Calculations on the gas-phase dissociative electron attachment e⁻ + FeF2(CO)4 → FeF(CO)4⁻ + F with PBE0-D3(BJ)//ωB97X-D3(BJ) (remark: not checked against measurements; the double hybrid and the other functionals disagree; a ground state's spin is unsure) yield a thermochemical threshold at 0 K of 0.81 eV.
Calculations on interstitial Pd in zinc-blende InAs [F-43m] (with the pure elements as reservoirs) with rev-vdW-DF2 with HSE06 band edges (remark: a lower state may be missing; not checked against measurements) yield a formation energy (EF = Eg/2) of 0.86 eV and a stable charge state q at midgap EF of 0.00 e.
With r2SCAN meta-GGA, we obtain for an O atom (bonded to 1 In and 2 Ga; 2.72 Å from the defect) at interstitial H (charge -1; as H on metal; nearest metals Ga at 1.6 Å, Ga at 2.2 Å, In at 2.2 Å, Ga at 2.8 Å and Zn at 3.0 Å) in amorphous InGaZnO4 cooled from the melt at 270 K/ps (remark: not checked against measurements; a learned potential made the glass; usually not the lowest form at this charge; without the cell's charged background, about 0.2 eV higher per unit of positive charge; with the core hole its sign may differ) a ΔEB(O 1s, initial state) with respect to the pristine-film O average of -0.16 eV and a ΔEB(O 1s, initial state) with respect to the same site in the defect-free cell of -0.22 eV.
Calculations on an O atom (bonded to 2 In and 1 Zn; 3.47 Å from the defect) at an O vacancy holding one H (charge +1; as H on metal; the missing O was bonded to 1 In and 3 Zn; nearest metals Zn at 2.0 Å, In at 2.1 Å, Zn at 2.4 Å, Zn at 2.5 Å and Zn at 3.4 Å) in amorphous In-Ga-Zn oxide (In:Ga:Zn = 3:1:2) with HSE06 on r2SCAN geometries (remark: such values missed their lab check; a learned potential made the glass) yield a ¹⁷O quadrupole coupling C_Q (eQV_zz/h) of 5.83 MHz.
With r2SCAN meta-GGA, we obtain for cleavage along a (111) plane doped with In at Si sites in cubic Si [Fd-3m] (Γ_In = 1.95 nm⁻² (1 per 4 primitive 2D cells), cell charge q = 0, cleavage between atomic planes spaced by 2.36 Å, pre-cleavage state with In in the host) a net Bader charge of indium of 0.24 e, a nearest In–Si separation of 2.509 angstrom and a dilation normal to the plane of the sheet of 0.16 angstrom.
With RPBE//rev-vdW-DF2, we obtain for CC(O)O* → CO2* + C* on Rh(211) (remark: not checked against measurements) a reaction energy for separately adsorbed reactants and products of -0.03 eV.
Calculations on SiH3OC(CH3)(CHC(CH3)(O))* → acac* + SiH3* on the Ru/Si-terminated (110) surface of CsCl-type RuSi (acac: acetylacetonate) with harmonic transition-state theory on optB88-vdW//rev-vdW-DF2 (remark: the same calculation in rev-vdW-DF2 missed its lab check on barriers; a lower, chelated state may have been missed; it probably has a faster way to split) yield a log10 of the rate constant of the forward reaction in s⁻¹ at 200 °C of 3.8, a log10 of the rate constant of the forward reaction in s⁻¹ at 300 °C of 5.4 and a log10 of the rate constant of the forward reaction in s⁻¹ at 400 °C of 6.6.
With r2SCAN+rVV10, we obtain for the reaction C4H10O3P* + H2 → BuPO3H2 + H* at a full inhibitor layer of butylphosphonic acid (bound by BuPO3H2 + OH* → PC4H10O3* + H2O; 0.7 per nm²) on SiOCH model surface of methylated a-SiO2 (2.8 Si-CH3/nm², 1.4 OH/nm²) (simulation cell cross-section 1.45 nm²) (remark: this method missed its lab check on layers' densities and losses; one patch of a glass that a learned potential made; the slab may have a lower form) a ΔE‡ (from the adsorbed state) of 1.66 eV, an apparent barrier (transition state vs. separated reactants) of 1.57 eV, a ΔEr for forming the adsorbed products from the non-interacting reactants of 1.01 eV, a ΔE_rxn (separated reactants → separated products) of 1.68 eV and an energy of desorption of the volatile product of 0.67 eV.